Relaxed structures from a DFT study of Ti substituting for Al at the coincidence interface of Al-terminated θ-CuAl2(001) with Ti(0001)

They can include metastable forms and reference structures, such as a clean host or a free molecule. Learned potentials proposed many of the starting structures, and made any amorphous part.

A periodic cell (Al59Cu30Ti61, net moment 3 μB), relaxed in r2SCAN with the first 33 atoms held:
150
Lattice="6.0007 6.0007 0 -12.0015 6.0007 0 -1.7239 -0.3663 21.6312" pbc="T T T"
Cu -4.832 5.656 0.276
Al -7.832 8.625 0.277
Al -4.163 10.399 0.41
Al -1.536 2.36 0.466
Ti 0.922 6.165 18.392
Ti -7.492 8.605 18.368
Ti -3.84 4.972 18.502
Ti -0.301 1.353 18.566
Ti -6.139 2.636 18.611
Ti 3.599 5.186 18.623
Ti -8.747 3.722 18.656
Ti -0.957 4.064 18.813
Ti -9.323 6.45 18.86
Ti -4.796 7.582 18.874
Ti 1.766 3.114 19.14
Ti -6.548 5.341 19.232
Ti -2.065 6.854 19.246
Ti -3.009 1.9 19.301
Ti -5.499 10.45 19.293
Cu -2.578 4.207 20.701
Cu 0.561 7.338 20.675
Cu -8.02 9.751 20.707
Al -4.906 3.702 20.839
Cu -11.01 6.674 20.825
Al 1.985 5.353 20.946
Al -6.831 7.6 20.859
Al -1.377 0.163 21.082
Al -0.518 2.738 21.098
Al -9.131 5.097 21.092
Al -7.426 2.849 21.201
Al -4.099 6.186 21.247
Cu -3.94 8.69 21.194
Al -0.828 5.589 21.53
Cu -3.82 7.812 1.314
Cu -6.859 10.854 1.304
Cu -0.993 4.83 1.375
Cu -10.004 7.788 1.39
Cu 2.034 7.782 1.368
Cu -6.717 4.524 1.489
Al -7.878 6.682 2.373
Al -5.966 8.688 2.468
Al 0.051 2.769 2.627
Al -3.002 3.828 2.562
Al 3.036 3.851 2.558
Al 1.091 5.749 2.63
Al -1.947 6.798 2.579
Al 4.115 6.77 2.609
Al -2.819 9.748 2.611
Al -10.802 5.709 2.663
Al -4.89 5.81 2.724
Al 0.029 8.61 2.72
Cu -0.95 4.785 3.743
Cu -6.873 10.749 3.717
Cu -3.89 1.776 3.757
Cu -6.913 4.794 3.85
Cu -9.888 7.772 3.766
Cu -3.931 7.844 3.786
Al -1.848 2.726 4.912
Al 1.129 3.856 4.949
Al 3.048 5.7 4.928
Al 0.034 6.844 4.946
Al -7.875 8.758 4.933
Al 0.057 0.814 4.952
Al -4.854 3.829 4.979
Al -8.93 5.763 5.005
Al -3.005 5.779 4.957
Al -5.979 6.883 5.017
Al -1.856 8.737 5.043
Al -4.857 9.849 4.978
Cu -3.889 1.763 6.131
Cu -0.965 4.808 6.099
Cu -6.882 10.779 6.144
Cu -6.884 4.791 6.234
Cu -9.921 7.8 6.17
Cu -3.915 7.845 6.208
Al -1.827 0.818 7.2
Al -3.05 3.869 7.247
Al -0.007 2.796 7.264
Al 3.136 3.768 7.318
Al 1.15 5.664 7.255
Al -1.864 6.905 7.322
Al -5.855 2.729 7.375
Al -10.909 5.825 7.415
Al -4.909 5.866 7.386
Al -7.863 6.882 7.381
Al -5.955 8.794 7.419
Al -2.951 9.911 7.41
Cu -3.744 1.717 8.521
Cu -1.103 4.884 8.46
Cu -10.002 7.888 8.631
Cu -6.932 10.86 8.643
Cu -6.835 4.828 8.673
Cu -3.903 7.888 8.682
Al -0.388 1.193 9.499
Al -1.613 8.618 9.494
Al 2.85 5.393 9.566
Al -3.313 5.719 9.687
Al -8.906 5.827 9.683
Ti 0.306 6.596 9.714
Al -4.815 10.012 9.685
Al -2.21 3.224 9.791
Al 0.584 3.741 9.805
Al -5.924 6.867 9.841
Al -7.933 8.832 9.832
Al -4.985 3.383 9.919
Ti -3.382 1.371 11.385
Ti -10.351 7.709 11.403
Ti -7.023 4.387 11.525
Ti -1.332 5.37 11.489
Ti -3.155 8.039 11.535
Ti -6.848 11.524 11.498
Ti 1.37 5.07 11.906
Ti -7.824 6.978 11.887
Ti -5.92 8.867 11.889
Ti -0.876 2.449 12.078
Ti -3.486 3.958 12.092
Ti -9.805 4.864 12.132
Ti -0.09 7.682 12.114
Ti -4.852 6.133 12.371
Ti -8.485 9.568 12.434
Ti -5.623 3.419 14.039
Ti 3.766 5.726 13.984
Ti -2.099 6.963 13.968
Ti -3.18 2.217 14.099
Ti 1.413 3.325 14.099
Ti -1.014 4.475 14.083
Ti -6.867 5.774 14.149
Ti -9.442 6.873 14.057
Ti -5.766 10.591 14.054
Ti -8.355 3.619 14.183
Ti -4.511 8.133 14.158
Ti 1.119 6.069 14.392
Ti -0.087 1.196 14.487
Ti -7.184 8.356 14.542
Ti -3.602 4.89 14.709
Ti -0.291 7.549 16.045
Ti -8.695 9.931 16.099
Ti -9.856 5.044 16.197
Ti -1.482 2.738 16.364
Ti -5.11 6.357 16.364
Ti -3.043 0.587 16.494
Ti -6.687 4.164 16.568
Ti 0.711 4.22 16.62
Ti -1.754 5.425 16.647
Ti -7.74 6.594 16.64
Ti -10.23 7.713 16.622
Ti -4.169 3.006 16.691
Ti -12.522 5.411 16.663
Ti -2.918 7.9 16.685
Ti -5.413 9.004 16.654

A periodic cell (Al59Cu30Ti61, net moment 0.8 μB), relaxed in r2SCAN with the first 33 atoms held:
150
Lattice="6.0007 6.0007 0 -12.0015 6.0007 0 -1.7239 -0.3663 21.6312" pbc="T T T"
Cu -4.832 5.656 0.276
Al -7.832 8.625 0.277
Al -4.163 10.399 0.41
Al -1.536 2.36 0.466
Ti 0.922 6.165 18.392
Ti -7.492 8.605 18.368
Ti -3.84 4.972 18.502
Ti -0.301 1.353 18.566
Ti -6.139 2.636 18.611
Ti 3.599 5.186 18.623
Ti -8.747 3.722 18.656
Ti -0.957 4.064 18.813
Ti -9.323 6.45 18.86
Ti -4.796 7.582 18.874
Ti 1.766 3.114 19.14
Ti -6.548 5.341 19.232
Ti -2.065 6.854 19.246
Ti -3.009 1.9 19.301
Ti -5.499 10.45 19.293
Cu -2.578 4.207 20.701
Cu 0.561 7.338 20.675
Cu -8.02 9.751 20.707
Al -4.906 3.702 20.839
Cu -11.01 6.674 20.825
Al 1.985 5.353 20.946
Al -6.831 7.6 20.859
Al -1.377 0.163 21.082
Al -0.518 2.738 21.098
Al -9.131 5.097 21.092
Al -7.426 2.849 21.201
Al -4.099 6.186 21.247
Cu -3.94 8.69 21.194
Al -0.828 5.589 21.53
Cu -3.824 7.815 1.308
Cu -6.852 10.841 1.307
Cu -0.964 4.819 1.388
Cu -10.003 7.792 1.389
Cu 2.053 7.764 1.378
Cu -6.709 4.519 1.481
Al -7.892 6.67 2.375
Al -5.979 8.673 2.469
Al 0.057 2.764 2.636
Al -2.982 3.826 2.577
Al 3.066 3.819 2.589
Al 1.121 5.737 2.643
Al 4.129 6.749 2.61
Al -1.946 6.792 2.568
Al -2.813 9.746 2.598
Al -10.79 5.71 2.667
Al -4.893 5.795 2.73
Al 0.046 8.598 2.711
Cu -6.855 10.719 3.725
Cu -3.863 1.776 3.773
Cu -6.902 4.779 3.84
Cu -0.923 4.796 3.765
Cu -9.878 7.767 3.77
Cu -3.952 7.836 3.765
Al 0.077 0.836 4.934
Al -1.829 2.752 4.939
Al 1.141 3.859 4.948
Al 3.082 5.686 4.921
Al -3.002 5.775 4.922
Al -4.829 3.815 4.973
Al -5.984 6.855 5.045
Al 0.074 6.854 4.961
Al -7.849 8.719 4.987
Al -1.836 8.752 4.984
Al -4.799 9.883 4.951
Al -8.872 5.798 5.055
Cu -0.944 4.85 6.138
Cu -6.81 10.802 6.131
Cu -3.845 1.753 6.154
Cu -9.927 7.848 6.188
Cu -3.882 7.89 6.17
Cu -6.809 4.751 6.251
Al -1.747 0.829 7.137
Al -1.842 6.96 7.155
Al 0.016 2.866 7.297
Al -3.028 3.924 7.262
Al 1.249 5.644 7.252
Al -5.788 2.718 7.384
Al 3.221 3.726 7.358
Al -10.792 5.819 7.383
Al -4.934 5.912 7.383
Al -5.925 8.768 7.378
Al -2.815 9.882 7.43
Ti -7.872 6.798 7.549
Cu -3.611 1.684 8.547
Cu -1.026 5.081 8.531
Cu -3.774 7.896 8.625
Cu -6.811 10.891 8.593
Cu -10.04 7.878 8.699
Cu -6.749 4.657 8.818
Al -0.525 1.223 9.515
Al 3.029 5.274 9.638
Al -1.415 8.115 9.568
Al -9.055 5.56 9.672
Al -3.439 5.683 9.662
Al -2.183 3.32 9.797
Al 0.604 3.712 9.825
Al 0.681 6.463 9.781
Al -5.868 6.944 9.775
Al -7.812 8.792 9.766
Al -4.936 9.801 9.764
Al -4.938 3.256 10.005
Ti -1.365 5.545 11.335
Ti -3.175 1.293 11.403
Ti -10.377 7.643 11.409
Ti -3.298 8.066 11.45
Ti -6.721 11.473 11.502
Ti -7.098 4.172 11.555
Ti -7.874 6.813 11.708
Ti 1.35 5.016 11.993
Ti -6.023 8.728 12.011
Ti -0.841 2.568 12.077
Ti -3.416 3.962 12.125
Ti -9.856 4.781 12.173
Ti 0.059 7.627 12.159
Ti -4.91 6.091 12.315
Ti -8.495 9.512 12.386
Ti -2.08 7.005 13.879
Ti -0.99 4.545 14.006
Ti 3.772 5.692 13.969
Ti -9.44 6.849 14.027
Ti -3.14 2.243 14.111
Ti 1.423 3.308 14.119
Ti -5.604 3.443 14.057
Ti -6.885 5.781 14.099
Ti -5.779 10.54 14.098
Ti -8.342 3.619 14.217
Ti -4.503 8.1 14.178
Ti -0.089 1.161 14.427
Ti 1.165 6.083 14.433
Ti -7.21 8.333 14.558
Ti -3.59 4.933 14.709
Ti -0.302 7.567 16.027
Ti -8.689 9.93 16.114
Ti -9.862 5.04 16.203
Ti -1.447 2.752 16.335
Ti -5.129 6.34 16.378
Ti -3.018 0.6 16.5
Ti -6.682 4.163 16.566
Ti 0.725 4.229 16.626
Ti -1.74 5.425 16.64
Ti -7.748 6.585 16.633
Ti -10.239 7.71 16.606
Ti -4.152 3.012 16.694
Ti -12.514 5.413 16.671
Ti -2.923 7.887 16.679
Ti -5.414 8.994 16.664

A periodic cell (Al59Cu30Ti61, net moment 0.1 μB), relaxed in r2SCAN with the first 33 atoms held:
150
Lattice="6.0007 6.0007 0 -12.0015 6.0007 0 -1.7239 -0.3663 21.6312" pbc="T T T"
Cu -4.832 5.656 0.276
Al -7.832 8.625 0.277
Al -4.163 10.399 0.41
Al -1.536 2.36 0.466
Ti 0.922 6.165 18.392
Ti -7.492 8.605 18.368
Ti -3.84 4.972 18.502
Ti -0.301 1.353 18.566
Ti -6.139 2.636 18.611
Ti 3.599 5.186 18.623
Ti -8.747 3.722 18.656
Ti -0.957 4.064 18.813
Ti -9.323 6.45 18.86
Ti -4.796 7.582 18.874
Ti 1.766 3.114 19.14
Ti -6.548 5.341 19.232
Ti -2.065 6.854 19.246
Ti -3.009 1.9 19.301
Ti -5.499 10.45 19.293
Cu -2.578 4.207 20.701
Cu 0.561 7.338 20.675
Cu -8.02 9.751 20.707
Al -4.906 3.702 20.839
Cu -11.01 6.674 20.825
Al 1.985 5.353 20.946
Al -6.831 7.6 20.859
Al -1.377 0.163 21.082
Al -0.518 2.738 21.098
Al -9.131 5.097 21.092
Al -7.426 2.849 21.201
Al -4.099 6.186 21.247
Cu -3.94 8.69 21.194
Al -0.828 5.589 21.53
Cu -3.8 7.808 1.292
Cu -6.866 10.867 1.288
Cu -0.958 4.815 1.387
Cu -9.99 7.781 1.398
Cu 2.052 7.767 1.379
Cu -6.716 4.53 1.494
Al -7.863 6.698 2.394
Al -5.942 8.704 2.415
Al 0.079 2.767 2.634
Al -2.979 3.814 2.581
Al 3.061 3.815 2.586
Al 1.113 5.729 2.643
Al -1.914 6.793 2.557
Al 4.131 6.778 2.615
Al -2.812 9.752 2.607
Al -10.798 5.704 2.67
Al -4.879 5.793 2.729
Al 0.053 8.616 2.725
Cu -3.918 7.828 3.738
Cu -6.87 10.741 3.692
Cu -3.878 1.764 3.777
Cu -0.929 4.776 3.765
Cu -9.853 7.756 3.787
Cu -6.9 4.803 3.86
Al 0.032 0.81 4.933
Al -1.85 2.733 4.942
Al -2.982 5.74 4.905
Al 3.042 5.689 4.907
Al -4.856 3.825 4.997
Al 1.145 3.816 4.966
Al -8.946 5.716 4.998
Al 0.06 6.823 4.964
Al -5.968 6.861 5.035
Al -7.84 8.727 4.981
Al -1.855 8.708 4.995
Al -4.874 9.811 4.968
Cu -0.922 4.79 6.14
Cu -6.929 10.782 6.114
Cu -3.892 1.768 6.159
Cu -9.96 7.725 6.185
Cu -3.886 7.761 6.155
Cu -6.938 4.721 6.253
Al -1.832 0.783 7.18
Al -1.865 6.864 7.205
Al 0 2.776 7.278
Al -3.042 3.902 7.274
Al 1.234 5.625 7.263
Al -5.865 2.691 7.359
Al 3.151 3.694 7.36
Al -10.926 5.68 7.379
Al -4.97 5.841 7.379
Al -7.881 6.8 7.388
Ti -5.938 8.738 7.383
Al -2.95 9.752 7.447
Cu -1.024 4.968 8.529
Cu -3.695 1.664 8.551
Cu -10.063 7.75 8.63
Cu -6.848 4.613 8.725
Cu -3.831 7.775 8.702
Cu -6.908 10.815 8.68
Al -0.508 1.175 9.506
Al -1.467 8.17 9.567
Al 2.978 5.26 9.697
Al -3.511 5.591 9.689
Al -8.883 5.75 9.703
Al -7.909 8.675 9.724
Al -4.779 9.937 9.664
Al -2.217 3.254 9.806
Al 0.632 3.656 9.794
Al 0.597 6.441 9.772
Al -5.978 6.836 9.777
Al -4.992 3.23 9.973
Ti -3.268 1.287 11.446
Ti -1.432 5.516 11.351
Ti -10.355 7.644 11.38
Ti -7.06 4.303 11.501
Ti -3.245 8.101 11.537
Ti -6.705 11.598 11.611
Ti -7.83 6.931 11.907
Ti -5.975 8.855 11.863
Ti 1.239 4.99 11.99
Ti -0.847 2.549 12.073
Ti -3.492 3.948 12.102
Ti -9.82 4.83 12.141
Ti -0.031 7.641 12.123
Ti -4.898 6.135 12.327
Ti -8.505 9.599 12.313
Ti -2.101 6.987 13.912
Ti -5.622 3.423 14.044
Ti -0.992 4.524 14.011
Ti 3.758 5.699 13.981
Ti -9.474 6.838 14.046
Ti -3.159 2.245 14.124
Ti 1.443 3.312 14.106
Ti -4.535 8.113 14.145
Ti -5.765 10.561 14.089
Ti -8.362 3.617 14.194
Ti -6.875 5.769 14.151
Ti 1.148 6.083 14.42
Ti -0.109 1.186 14.455
Ti -7.235 8.357 14.496
Ti -3.599 4.913 14.696
Ti -0.307 7.564 16.034
Ti -8.691 9.93 16.118
Ti -9.857 5.034 16.222
Ti -1.463 2.756 16.351
Ti -5.118 6.343 16.374
Ti -3.029 0.601 16.504
Ti -6.695 4.167 16.566
Ti 0.719 4.23 16.621
Ti -1.749 5.427 16.637
Ti -7.747 6.604 16.633
Ti -10.246 7.711 16.606
Ti -5.431 8.989 16.637
Ti -4.167 3.014 16.693
Ti -12.517 5.414 16.67
Ti -2.928 7.892 16.674

A periodic cell (Al59Cu30Ti61, net moment 0.2 μB), relaxed in r2SCAN with the first 33 atoms held:
150
Lattice="6.0007 6.0007 0 -12.0015 6.0007 0 -1.7239 -0.3663 21.6312" pbc="T T T"
Cu -4.832 5.656 0.276
Al -7.832 8.625 0.277
Al -4.163 10.399 0.41
Al -1.536 2.36 0.466
Ti 0.922 6.165 18.392
Ti -7.492 8.605 18.368
Ti -3.84 4.972 18.502
Ti -0.301 1.353 18.566
Ti -6.139 2.636 18.611
Ti 3.599 5.186 18.623
Ti -8.747 3.722 18.656
Ti -0.957 4.064 18.813
Ti -9.323 6.45 18.86
Ti -4.796 7.582 18.874
Ti 1.766 3.114 19.14
Ti -6.548 5.341 19.232
Ti -2.065 6.854 19.246
Ti -3.009 1.9 19.301
Ti -5.499 10.45 19.293
Cu -2.578 4.207 20.701
Cu 0.561 7.338 20.675
Cu -8.02 9.751 20.707
Al -4.906 3.702 20.839
Cu -11.01 6.674 20.825
Al 1.985 5.353 20.946
Al -6.831 7.6 20.859
Al -1.377 0.163 21.082
Al -0.518 2.738 21.098
Al -9.131 5.097 21.092
Al -7.426 2.849 21.201
Al -4.099 6.186 21.247
Cu -3.94 8.69 21.194
Al -0.828 5.589 21.53
Cu -3.825 7.808 1.304
Cu -6.882 10.861 1.31
Cu -1.045 4.858 1.366
Cu 2.093 7.694 1.391
Cu -10.007 7.756 1.384
Cu -6.73 4.509 1.487
Al -7.873 6.683 2.397
Al -5.97 8.69 2.445
Al 0.093 2.83 2.58
Al -2.985 3.776 2.596
Al 3.025 3.806 2.58
Al 1.086 5.713 2.646
Al -1.939 6.834 2.582
Al -2.842 9.742 2.61
Al -1.823 0.799 2.673
Al -10.835 5.691 2.679
Al -4.877 5.749 2.72
Al 0.084 8.607 2.705
Cu -0.962 4.798 3.741
Cu -6.89 10.726 3.732
Cu -3.872 1.734 3.796
Cu -6.918 4.76 3.846
Cu -9.9 7.72 3.76
Cu -3.967 7.818 3.761
Al -1.842 2.736 4.94
Al 2.987 5.59 4.91
Al -3.038 5.763 4.913
Al -7.903 8.662 4.929
Al -0.007 0.808 4.993
Al -4.845 3.781 4.993
Al 1.047 3.755 5.001
Al -8.937 5.705 4.994
Al -5.99 6.82 4.997
Al 0.013 6.841 4.951
Al -1.908 8.73 5.005
Al -4.893 9.819 4.983
Cu -1.018 4.86 6.114
Cu -6.953 10.627 6.146
Cu -3.894 1.674 6.169
Cu -6.884 4.716 6.24
Cu -9.948 7.691 6.167
Cu -3.973 7.831 6.193
Al -1.945 6.915 7.2
Al -1.904 0.544 7.252
Ti -0.18 2.675 7.288
Al -3.021 3.851 7.271
Al 1.12 5.559 7.274
Al -5.852 2.653 7.356
Al 3.037 3.655 7.364
Al -11.021 5.755 7.403
Al -4.928 5.813 7.358
Al -7.878 6.761 7.364
Al -5.978 8.686 7.428
Al -2.928 9.833 7.46
Cu -3.671 1.623 8.558
Cu -1.071 5.057 8.551
Cu -10.033 7.714 8.622
Cu -6.791 4.603 8.703
Cu -3.914 7.846 8.705
Cu -6.914 10.637 8.716
Al -0.491 1.111 9.515
Al -1.46 8.153 9.56
Al 0.651 3.659 9.718
Al 3.014 5.25 9.736
Al -3.447 5.633 9.652
Al -8.782 5.77 9.723
Al -4.728 10.037 9.666
Al -2.134 3.228 9.768
Al 0.622 6.438 9.799
Al -5.98 6.744 9.836
Al -7.998 8.596 9.778
Al -4.952 3.231 9.947
Ti -1.429 5.55 11.373
Ti -10.332 7.646 11.4
Ti -3.236 1.275 11.465
Ti -7.026 4.284 11.507
Ti -3.253 8.13 11.514
Ti -6.671 11.61 11.642
Ti -5.955 8.878 11.793
Ti -7.77 6.942 11.945
Ti 1.23 4.944 11.963
Ti -0.815 2.547 12.095
Ti -3.448 3.932 12.079
Ti 0.003 7.644 12.135
Ti -9.78 4.846 12.162
Ti -4.852 6.112 12.345
Ti -8.487 9.614 12.35
Ti -2.091 7.01 13.908
Ti -5.59 3.43 14.043
Ti -0.966 4.54 14.018
Ti 3.79 5.713 14
Ti -3.134 2.253 14.129
Ti 1.46 3.316 14.122
Ti -9.447 6.847 14.062
Ti -4.524 8.122 14.127
Ti -5.745 10.553 14.092
Ti -8.34 3.621 14.209
Ti -6.852 5.761 14.174
Ti 1.182 6.082 14.394
Ti -0.079 1.183 14.465
Ti -7.21 8.351 14.502
Ti -3.563 4.912 14.688
Ti -0.287 7.563 16.018
Ti -8.676 9.93 16.115
Ti -9.845 5.038 16.221
Ti -1.448 2.759 16.345
Ti -5.096 6.347 16.361
Ti -3.02 0.604 16.511
Ti -6.675 4.166 16.574
Ti 0.731 4.237 16.622
Ti -1.734 5.433 16.643
Ti -7.73 6.6 16.646
Ti -10.232 7.714 16.617
Ti -5.417 8.989 16.634
Ti -4.152 3.018 16.692
Ti -12.507 5.413 16.676
Ti -2.911 7.894 16.674

A periodic cell (Al59Cu30Ti61, net moment 0.2 μB), relaxed in r2SCAN with the first 33 atoms held:
150
Lattice="6.0007 6.0007 0 -12.0015 6.0007 0 -1.7239 -0.3663 21.6312" pbc="T T T"
Cu -4.832 5.656 0.276
Al -7.832 8.625 0.277
Al -4.163 10.399 0.41
Al -1.536 2.36 0.466
Ti 0.922 6.165 18.392
Ti -7.492 8.605 18.368
Ti -3.84 4.972 18.502
Ti -0.301 1.353 18.566
Ti -6.139 2.636 18.611
Ti 3.599 5.186 18.623
Ti -8.747 3.722 18.656
Ti -0.957 4.064 18.813
Ti -9.323 6.45 18.86
Ti -4.796 7.582 18.874
Ti 1.766 3.114 19.14
Ti -6.548 5.341 19.232
Ti -2.065 6.854 19.246
Ti -3.009 1.9 19.301
Ti -5.499 10.45 19.293
Cu -2.578 4.207 20.701
Cu 0.561 7.338 20.675
Cu -8.02 9.751 20.707
Al -4.906 3.702 20.839
Cu -11.01 6.674 20.825
Al 1.985 5.353 20.946
Al -6.831 7.6 20.859
Al -1.377 0.163 21.082
Al -0.518 2.738 21.098
Al -9.131 5.097 21.092
Al -7.426 2.849 21.201
Al -4.099 6.186 21.247
Cu -3.94 8.69 21.194
Al -0.828 5.589 21.53
Cu -3.805 7.791 1.314
Cu -6.852 10.834 1.303
Cu -0.998 4.832 1.388
Cu 2.116 7.666 1.37
Cu -10.004 7.776 1.392
Cu -6.738 4.507 1.481
Al -7.878 6.673 2.377
Al -5.954 8.665 2.45
Al 0.07 2.781 2.628
Al -2.979 3.773 2.582
Al 3.046 3.815 2.577
Al 1.1 5.712 2.65
Al 4.183 6.75 2.625
Al -1.92 6.807 2.613
Al 0.108 8.597 2.649
Al -2.833 9.721 2.627
Al -10.804 5.682 2.666
Al -4.879 5.746 2.729
Cu -3.85 1.726 3.749
Cu -6.862 10.697 3.721
Cu -6.925 4.755 3.834
Cu -0.94 4.778 3.777
Cu -9.889 7.735 3.772
Cu -3.935 7.802 3.777
Al -1.825 2.683 4.924
Al 3.084 5.635 4.907
Al -3.054 5.695 4.92
Al -7.886 8.716 4.947
Al 0.064 0.757 4.953
Al -4.878 3.74 4.998
Al 1.118 3.828 4.964
Al -8.948 5.729 4.993
Al -6.032 6.818 4.99
Al 0.061 6.826 4.967
Al -4.85 9.791 4.984
Al -1.869 8.675 5.053
Cu -3.812 1.665 6.121
Cu -1.006 4.772 6.145
Cu -6.961 4.741 6.226
Cu -4.031 7.742 6.187
Cu -9.954 7.777 6.174
Cu -6.85 10.701 6.161
Al -1.78 0.702 7.184
Al -2.052 6.821 7.249
Ti -5.929 2.552 7.334
Al -0.029 2.781 7.272
Al 3.133 3.738 7.345
Al -3.094 3.793 7.279
Al 1.183 5.646 7.256
Al -10.833 5.706 7.405
Al -4.992 5.725 7.382
Al -7.913 6.805 7.365
Al -5.99 8.702 7.429
Al -2.865 9.665 7.482
Cu -1.074 4.992 8.533
Cu -3.614 1.62 8.56
Cu -10.056 7.82 8.615
Cu -6.885 4.644 8.704
Cu -4.005 7.769 8.715
Cu -6.833 10.746 8.695
Al -0.491 1.185 9.499
Al -1.521 8.184 9.56
Al 3.013 5.299 9.664
Al -3.464 5.654 9.72
Al -8.869 5.84 9.713
Al 0.574 6.517 9.731
Al -4.679 9.961 9.669
Al -2.21 3.268 9.825
Al 0.623 3.701 9.768
Al -6.034 6.729 9.844
Al -7.967 8.676 9.771
Al -4.981 3.273 9.886
Ti -1.413 5.523 11.383
Ti -10.354 7.699 11.396
Ti -3.231 1.288 11.456
Ti -7.063 4.314 11.507
Ti -3.224 8.112 11.568
Ti -6.657 11.592 11.591
Ti -5.946 8.865 11.808
Ti -7.818 6.982 11.932
Ti 1.244 5.034 11.957
Ti -0.844 2.575 12.077
Ti -3.523 3.942 12.076
Ti -0.025 7.678 12.14
Ti -9.797 4.864 12.158
Ti -8.493 9.648 12.337
Ti -4.89 6.125 12.362
Ti -2.093 7 13.937
Ti -0.976 4.54 14.028
Ti 3.786 5.732 13.983
Ti -3.157 2.258 14.125
Ti 1.45 3.33 14.104
Ti -5.622 3.435 14.064
Ti -9.461 6.861 14.062
Ti -4.538 8.12 14.144
Ti -5.755 10.563 14.082
Ti -8.363 3.619 14.201
Ti -6.881 5.769 14.166
Ti -0.086 1.194 14.445
Ti 1.17 6.093 14.399
Ti -7.224 8.363 14.495
Ti -3.581 4.911 14.687
Ti -0.293 7.562 16.035
Ti -8.682 9.941 16.106
Ti -9.853 5.045 16.218
Ti -1.454 2.759 16.342
Ti -5.108 6.346 16.364
Ti -3.024 0.607 16.508
Ti -6.689 4.169 16.575
Ti 0.725 4.239 16.62
Ti -1.743 5.43 16.642
Ti -7.738 6.608 16.643
Ti -10.238 7.721 16.613
Ti -5.426 8.995 16.636
Ti -4.158 3.019 16.694
Ti -12.511 5.421 16.668
Ti -2.921 7.895 16.679

A periodic cell (Al59Cu30Ti61, net moment 0.8 μB), relaxed in r2SCAN with the first 33 atoms held:
150
Lattice="6.0007 6.0007 0 -12.0015 6.0007 0 -1.7239 -0.3663 21.6312" pbc="T T T"
Cu -4.832 5.656 0.276
Al -7.832 8.625 0.277
Al -4.163 10.399 0.41
Al -1.536 2.36 0.466
Ti 0.922 6.165 18.392
Ti -7.492 8.605 18.368
Ti -3.84 4.972 18.502
Ti -0.301 1.353 18.566
Ti -6.139 2.636 18.611
Ti 3.599 5.186 18.623
Ti -8.747 3.722 18.656
Ti -0.957 4.064 18.813
Ti -9.323 6.45 18.86
Ti -4.796 7.582 18.874
Ti 1.766 3.114 19.14
Ti -6.548 5.341 19.232
Ti -2.065 6.854 19.246
Ti -3.009 1.9 19.301
Ti -5.499 10.45 19.293
Cu -2.578 4.207 20.701
Cu 0.561 7.338 20.675
Cu -8.02 9.751 20.707
Al -4.906 3.702 20.839
Cu -11.01 6.674 20.825
Al 1.985 5.353 20.946
Al -6.831 7.6 20.859
Al -1.377 0.163 21.082
Al -0.518 2.738 21.098
Al -9.131 5.097 21.092
Al -7.426 2.849 21.201
Al -4.099 6.186 21.247
Cu -3.94 8.69 21.194
Al -0.828 5.589 21.53
Cu -3.817 7.798 1.302
Cu -6.875 10.847 1.299
Cu -0.989 4.815 1.387
Cu 2.05 7.745 1.38
Cu -10.019 7.774 1.384
Cu -6.721 4.507 1.477
Al -7.887 6.676 2.365
Al -5.971 8.678 2.446
Al 0.049 2.762 2.64
Al -2.981 3.788 2.583
Al 3.024 3.827 2.566
Al 1.083 5.734 2.644
Al -1.937 6.786 2.584
Al 4.115 6.757 2.628
Al -2.83 9.733 2.601
Al -10.824 5.69 2.66
Al -4.883 5.764 2.72
Al 0.04 8.595 2.712
Cu -6.891 10.72 3.714
Cu -3.894 1.753 3.783
Cu -6.921 4.78 3.826
Cu -0.95 4.769 3.774
Cu -9.89 7.746 3.756
Cu -3.951 7.812 3.753
Al 0.042 0.784 4.949
Al -3.008 5.752 4.947
Al -7.875 8.733 4.942
Al -1.851 2.707 4.951
Al -4.865 3.816 4.983
Al 1.129 3.831 4.958
Al -8.943 5.733 4.982
Al 3.049 5.681 4.95
Al 0.023 6.832 4.972
Al -5.984 6.861 4.998
Al -1.885 8.726 5.004
Al -4.884 9.809 4.954
Cu -0.961 4.795 6.146
Cu -3.901 1.749 6.157
Cu -6.89 4.779 6.217
Cu -9.922 7.786 6.154
Cu -3.932 7.8 6.179
Cu -6.905 10.751 6.155
Al -1.846 0.751 7.289
Al -0.009 2.746 7.27
Al -3.056 3.863 7.283
Al 1.171 5.632 7.266
Al -10.869 5.719 7.265
Al -7.799 6.894 7.317
Al -1.909 6.871 7.294
Al -2.937 9.838 7.304
Al -5.903 2.717 7.36
Al 3.141 3.747 7.362
Al -4.932 5.845 7.373
Al -5.849 8.844 7.515
Cu -3.787 1.688 8.54
Cu -1.047 4.911 8.536
Cu -9.94 7.736 8.589
Cu -6.9 4.74 8.675
Cu -3.867 7.867 8.716
Cu -6.836 10.78 8.744
Al -0.187 1.077 9.48
Al 2.965 5.378 9.62
Al -1.571 8.432 9.562
Ti -4.323 10.361 9.621
Al 0.704 3.656 9.739
Al -3.424 5.624 9.654
Al 0.485 6.498 9.736
Al -2.172 3.138 9.766
Al -7.973 8.804 9.844
Al -8.519 6.179 9.884
Al -5.891 6.883 9.851
Al -5.032 3.335 9.962
Ti -3.385 1.34 11.426
Ti -1.383 5.444 11.366
Ti -10.262 7.731 11.438
Ti -7.099 4.456 11.523
Ti -5.768 9.203 11.532
Ti -3.233 8.083 11.578
Ti -6.821 11.722 11.635
Ti 1.336 4.964 11.925
Ti -0.835 2.522 12.081
Ti -3.466 3.945 12.071
Ti -7.432 7.252 12.068
Ti -0.133 7.67 12.106
Ti -9.717 4.956 12.229
Ti -4.877 6.101 12.382
Ti -8.372 9.673 12.458
Ti -2.146 6.961 13.943
Ti -5.621 3.404 14.022
Ti -0.981 4.51 14.021
Ti 3.796 5.778 14.049
Ti -3.157 2.248 14.106
Ti 1.485 3.354 14.113
Ti -9.348 6.918 14.073
Ti -4.589 8.15 14.087
Ti -5.769 10.61 14.08
Ti -6.874 5.724 14.212
Ti -8.375 3.564 14.262
Ti 1.143 6.094 14.353
Ti -0.011 1.221 14.48
Ti -7.178 8.366 14.636
Ti -3.598 4.884 14.696
Ti -0.304 7.551 16.016
Ti -8.68 9.956 16.14
Ti -9.85 5.077 16.199
Ti -1.459 2.746 16.344
Ti -5.094 6.368 16.351
Ti -3.042 0.612 16.518
Ti -6.666 4.156 16.573
Ti 0.717 4.244 16.607
Ti -1.747 5.417 16.637
Ti -10.21 7.736 16.63
Ti -5.386 9.018 16.646
Ti -4.161 3.01 16.689
Ti -12.511 5.431 16.676
Ti -7.722 6.58 16.687
Ti -2.911 7.878 16.684
